{"compound": "the reactant complex of the gas-phase oxidative addition RhCl(CO) + H2S → RhH(SH)Cl(CO)", "system": "triplet", "method": "PW6B95-D3(BJ)//ωB97X-D3(BJ)", "remark": "not checked against measurements", "H − H(separated reactants) at 298 K [kJ/mol]": -62.0}
{"compound": "intermediate formed when HfH2(CH3O)2 undergoes gas-phase ligand exchange with BH3 to yield HfH3(CH3O) and BH2OCH3", "system": "total spin 0, having both the existing and the new bonds", "method": "PBE0-D3(BJ)//ωB97X-D3(BJ)", "remark": "not checked against measurements", "H − H(separated reactants) at 298 K [kJ/mol]": -129.1}
{"compound": "reactant complex of the gas-phase protolysis Ta((CH3)3CN)(N(CH3)2)3 + (CH3)2NNH2 → Ta(CH3N(CH3)NH)((CH3)3CN)(N(CH3)2)2 + HN(CH3)2", "system": "spin singlet", "method": "ωB97M-V//ωB97X-D3(BJ)", "remark": "not checked against measurements", "H − H(separated reactants) at 298 K [kJ/mol]": -48.0}
{"compound": "the reactant complex of the gas-phase protolysis WOF4 + PH3 → WO(PH2)F3 + HF", "system": "singlet", "method": "PW6B95-D3(BJ)//ωB97X-D3(BJ)", "remark": "not checked against measurements", "H − H(separated reactants) at 298 K [kJ/mol]": -44.1}
{"compound": "exit-channel complex of the protolysis SiF(NH2)3(g) + NH3(g) → Si(NH2)4(g) + HF(g)", "system": "spin singlet", "method": "r²SCAN-D4//ωB97X-D3(BJ)", "remark": "not checked against measurements", "H − H(separated reactants) at 298 K [kJ/mol]": 41.0}
{"compound": "product-side complex on the gas-phase ligand-exchange pathway from TiH2F2 + SiH4 to TiH3F + SiH3F", "system": "spin singlet", "method": "PW6B95-D3(BJ)//ωB97X-D3(BJ)", "remark": "not checked against measurements", "H − H(separated reactants) at 298 K [kJ/mol]": 51.3}
{"compound": "the reactant complex of the gas-phase ligand exchange GaF3 + SiCl(CH3)3 → GaClF2 + SiF(CH3)3", "system": "singlet", "method": "PBE0-D3(BJ)//ωB97X-D3(BJ)", "remark": "not checked against measurements", "H − H(separated reactants) at 298 K [kJ/mol]": -80.2}
{"compound": "intermediate of the gas-phase ligand exchange Rh(EtCp)(cod) + Al(CH3)3 → Rh(CH3)(cod) + Al(EtCp)(CH3)2", "system": "singlet, with both the old and the new bonds; cod: 1,5-cyclooctadiene", "method": "PBE0-D3(BJ)//ωB97X-D3(BJ)", "remark": "not checked against measurements", "H − H(separated reactants) at 298 K [kJ/mol]": 17.0}
{"compound": "exit-channel complex of the protolysis SiF(OCH3)3(g) + CH3OH(g) → Si(OCH3)4(g) + HF(g)", "system": "spin singlet", "method": "r²SCAN-D4//ωB97X-D3(BJ)", "remark": "not checked against measurements", "H − H(separated reactants) at 298 K [kJ/mol]": -0.3}
{"compound": "initial complex formed between ScBr3 and CH3SH in the gas phase before protolytic cleavage to Sc(CH3S)Br2 and HBr", "system": "spin singlet", "method": "r²SCAN-D4//ωB97X-D3(BJ)", "remark": "not checked against measurements", "H − H(separated reactants) at 298 K [kJ/mol]": -114.2}
{"compound": "ReCl5···SiF2 reactant complex on the gas-phase insertion pathway to Re(SiClF2)Cl4", "system": "spin multiplicity 3", "method": "PW6B95-D3(BJ)//ωB97X-D3(BJ)", "remark": "not checked against measurements; strong spin-orbit coupling is left out", "H − H(separated reactants) at 298 K [kJ/mol]": -23.1}
{"compound": "post-reaction complex for the gas-phase silyl transfer InF3 + SiH2Cl2 → In(SiHCl2)F2 + HF", "system": "spin singlet", "method": "PBE0-D3(BJ)//ωB97X-D3(BJ)", "remark": "not checked against measurements", "H − H(separated reactants) at 298 K [kJ/mol]": -74.6}
{"compound": "SnCl2···SiCl2 reactant complex on the gas-phase insertion pathway to Sn(SiCl3)Cl", "system": "spin singlet", "method": "PW6B95-D3(BJ)//ωB97X-D3(BJ)", "remark": "not checked against measurements", "H − H(separated reactants) at 298 K [kJ/mol]": -76.8}
{"compound": "intermediate of the gas-phase reaction CoCp(CO) + Si(OH)3(Si(OH)3) → Co(Si(OH)3)2Cp(CO)", "system": "triplet, with both the old and the new bonds; second reactant: a molecular model of an oxygen vacancy, which is an Si-Si bond; surface modeled: silica", "method": "PW6B95-D3(BJ)//ωB97X-D3(BJ)", "remark": "not checked against measurements", "H − H(separated reactants) at 298 K [kJ/mol]": -23.5}
{"compound": "initial complex formed between Hf(CH3O)2(OH)2 and H2O in the gas phase before protolytic cleavage to Hf(CH3O)(OH)3 and CH3OH", "system": "spin singlet", "method": "r²SCAN-D4//ωB97X-D3(BJ)", "remark": "not checked against measurements", "H − H(separated reactants) at 298 K [kJ/mol]": -54.8}
{"compound": "reactant complex of the gas-phase oxygen transfer Ru(cymene) + N2O → RuO(cymene) + N2", "system": "triplet; cymene: p-cymene", "method": "r²SCAN-D4//ωB97X-D3(BJ) (ωB97X-V for some structures)", "remark": "not checked against measurements", "H − H(separated reactants) at 298 K [kJ/mol]": -105.3}
{"compound": "product complex of the gas-phase ligand exchange Ti(N(CH3)2)4 + AlI3 → Ti(N(CH3)2)3I + Al(N(CH3)2)I2", "system": "spin singlet", "method": "r²SCAN-D4//ωB97X-D3(BJ)", "remark": "not checked against measurements", "H − H(separated reactants) at 298 K [kJ/mol]": -201.5}
{"compound": "reactant complex of the gas-phase protolysis ScCp2Cl + CH3CH2OH → Sc(CH3CH2O)Cp2 + HCl", "system": "spin singlet", "method": "ωB97M-V//ωB97X-D3(BJ)", "remark": "not checked against measurements", "H − H(separated reactants) at 298 K [kJ/mol]": -84.4}
{"compound": "prereaction complex for the ligand exchange SnCl2(g) + SiH2I2(g) → SnClI(g) + SiH2ClI(g)", "system": "spin singlet", "method": "PBE0-D3(BJ)//ωB97X-D3(BJ)", "remark": "not checked against measurements", "H − H(separated reactants) at 298 K [kJ/mol]": -36.5}
{"compound": "product complex of the gas-phase ligand exchange Cu(acac)2 + Al(C2H5)3 → Cu(C2H5)(acac) + Al(C2H5)2(acac)", "system": "doublet; acac: acetylacetonate", "method": "ωB97M-V//ωB97X-D3(BJ)", "remark": "not checked against measurements", "H − H(separated reactants) at 298 K [kJ/mol]": -155.0}
{"compound": "reactant complex of the gas-phase silylation Cu(iPr-amd) + Si2Cl6 → Cu(SiCl3) + SiCl3N(C(CH3)(NCH(CH3)2))(CH(CH3)2)", "system": "singlet; iPr-amd: N,N'-diisopropylacetamidinate", "method": "PBE0-D3(BJ)//ωB97X-D3(BJ)", "remark": "not checked against measurements", "H − H(separated reactants) at 298 K [kJ/mol]": -140.1}
{"compound": "initial complex formed between MoO2F2 and H2O2 in the gas phase before protolytic cleavage to MoO2(OOH)F and HF", "system": "spin singlet", "method": "PBE0-D3(BJ)//ωB97X-D3(BJ)", "remark": "not checked against measurements", "H − H(separated reactants) at 298 K [kJ/mol]": -42.5}
{"compound": "reactant complex of the gas-phase abstraction Ru(CH2CHCH2)2(cod) + CH3 → Ru(cyclo[CH2CH2CHCHCH2CHCHCH])(CH2CHCH2)2 + CH4", "system": "doublet; cod: 1,5-cyclooctadiene", "method": "r²SCAN-D4//ωB97X-D3(BJ)", "remark": "not checked against measurements", "H − H(separated reactants) at 298 K [kJ/mol]": -3.0}
{"compound": "the product complex of the gas-phase abstraction Ni(tmeda)Cl2 + Cl → Ni(CH3N(CH2)CH2CH2N(CH3)CH3)Cl2 + HCl", "system": "doublet; tmeda: tetramethylethylenediamine", "method": "ωB97M-V//ωB97X-D3(BJ)", "remark": "not checked against measurements; spin-contaminated", "H − H(separated reactants) at 298 K [kJ/mol]": -110.6}
{"compound": "reactant complex of the gas-phase abstraction Cu(P(CH3)3)(acac) + NH2 → Cu(P(CH2)(CH3)2)(acac) + NH3", "system": "doublet; acac: acetylacetonate", "method": "PBE0-D3(BJ)//ωB97X-D3(BJ)", "remark": "not checked against measurements", "H − H(separated reactants) at 298 K [kJ/mol]": -109.6}
{"compound": "entrance-channel complex of the gas-phase Si(OCH3)4 + Cl → Si(OCH2)(OCH3)3 + HCl abstraction", "system": "spin doublet", "method": "PW6B95-D3(BJ)//ωB97X-D3(BJ)", "remark": "not checked against measurements", "H − H(separated reactants) at 298 K [kJ/mol]": -32.7}
{"compound": "the reactant complex of the gas-phase ligand exchange W(CH3)3F3 + Al(CH3)3 → W(CH3)4F2 + Al(CH3)2F", "system": "singlet", "method": "PBE0-D3(BJ)//ωB97X-D3(BJ)", "remark": "not checked against measurements", "H − H(separated reactants) at 298 K [kJ/mol]": -53.4}
{"compound": "product complex of the gas-phase ligand exchange Ni(CH2CHCH2)Cp + SiH(CH3)3 → NiHCp + Si(CH2CHCH2)(CH3)3", "system": "spin singlet", "method": "r²SCAN-D4//ωB97X-D3(BJ)", "remark": "not checked against measurements", "H − H(separated reactants) at 298 K [kJ/mol]": -25.2}
{"compound": "reactant complex of the gas-phase ligand exchange WOF4 + SiH3N(CH3)2 → WO(N(CH3)2)F3 + SiH3F", "system": "spin singlet", "method": "r²SCAN-D4//ωB97X-D3(BJ)", "remark": "not checked against measurements", "H − H(separated reactants) at 298 K [kJ/mol]": -89.5}
{"compound": "product complex of the gas-phase ligand exchange Sn(N(CH3)2)4 + BH3 → SnH(N(CH3)2)3 + BH2N(CH3)2", "system": "spin singlet", "method": "PBE0-D3(BJ)//ωB97X-D3(BJ)", "remark": "not checked against measurements", "H − H(separated reactants) at 298 K [kJ/mol]": -248.1}
{"compound": "product-side complex on the gas-phase ligand-exchange pathway from TaHBr4 + AlH3 to TaH2Br3 + AlH2Br", "system": "spin singlet", "method": "PW6B95-D3(BJ)//ωB97X-D3(BJ)", "remark": "not checked against measurements", "H − H(separated reactants) at 298 K [kJ/mol]": -164.5}
{"compound": "intermediate of the gas-phase reaction Si(OCH3)3(CH2CH2CH3) + cyclo[NHSiH2NHSiH2] → Si(OCH3)2(CH2CH2CH3)(NHSiH2NHSiH2OCH3)", "system": "singlet, with both the old and the new bonds; second reactant: a molecular model of a silazane ring of two Si; surface modeled: silicon nitride", "method": "r²SCAN-D4//ωB97X-D3(BJ)", "remark": "not checked against measurements; a structure keeps a stray imaginary mode", "H − H(separated reactants) at 298 K [kJ/mol]": 10.3}